Simulation summary

BEEF-vdW gives In substituting for Si in Fe3Al2Si [P-3m1] (1 in 9) (remark: doubtful: it includes the strain energy of another functional's geometry) a ΔE_sub of 2.89 eV.
HSE06 gives As incorporated on the Ge sublattice in Ge2N2O [Cm] (1 in 12) a ΔE_sub of 3.21 eV.
optPBE-vdW predicts that Cl substituting for Te (site 1 of 3) in MgCd5Te6 [P-4m2] (1 in 12) (remark: doubtful: it includes the strain energy of another functional's geometry) has a ΔE_sub of 0.05 eV.
BEEF-vdW predicts that Cu incorporated on the Fe sublattice in FeNiPt2 [P4/mmm] (1 in 8) (remark: doubtful: it includes the strain energy of another functional's geometry) has a ΔE_sub of 0.17 eV.
HSE06 predicts that Pb incorporated on the Al sublattice in Al4HfTi [F-43m] (1 in 32) (remark: doubtful: it includes the strain energy of another functional's geometry) has a ΔE_sub of 2.59 eV.
r2SCAN gives Ga incorporated on the As sublattice in As3Ti4 [I-43d] (1 in 12) a ΔE_sub of 1.03 eV.
PBEsol predicts that Cd incorporated on the Ga sublattice (site 6 of 6) in AsGa6In2P7 [R3m] (1 in 18) has a ΔE_sub of 1.31 eV.
SevenNet-l3i5 (machine-learned potential) gives Cd incorporated on the In sublattice in InLa4Rh [C2/c] (1 in 4) a ΔE_sub of 0.45 eV.